Simulation summary

| Compound | System | Method | Remark | Result |
|---|---|---|---|---|
| 4H-CSi | Mg on the Si site next to vanadium on the Si site, 4H polytype, charge +1, Cs symmetry, local vibrational mode: the 2nd highest of 4, mostly of atoms other than the defect's Mg, in a phonon gap | r2SCAN meta-GGA | its lab check passed, but had no case like this | harmonic wavenumber shift Δν̃ of the ²⁶Mg-labelled defect relative to the ²⁴Mg defect -1.7 cm^-1 |
| hexagonal GaN | Fe–Ge complex (Fe_Ga–Ge_Ga), total magnetic moment 5 μB for q = +1 and 4 μB for q = 0 | HSE06 hybrid DFT | such energies were too low in their lab check | vertical luminescence energy for conduction-band electron capture, initial defect charge +1 0.49 eV; vertical optical transition energy for electron ionization at q = 0 1.57 eV; E_em for hole capture at q = 0 (vertical, if radiative) 1.65 eV; vertical absorption energy for exciting a valence band electron to the defect at charge +1 2.73 eV |
| vacancy-compensated Ca-doped Pca2₁ HfO₂, Ca on 6.25% of cation sites and vacancies on 3.12% of O sites | (001) film, 0% biaxial strain, one Hf₃₀Ca₂O₆₂ SQS, lowest-barrier unconstrained switching path found, 32 f.u. | DFT-LDA | not checked against measurements; the path passes a structure below both polar states | polarization switching barrier 30.3 meV per formula unit |
| gas-phase ligand-exchange reaction Ta(CH₃)₃Cl₂ + AlCl₃ → Ta(CH₃)₂Cl₃ + Al(CH₃)Cl₂ | - | CCSD(T)//ωB97X-D3(BJ) | not checked against measurements | H(products) − H(reactants) at 298 K -13.8 kJ/mol |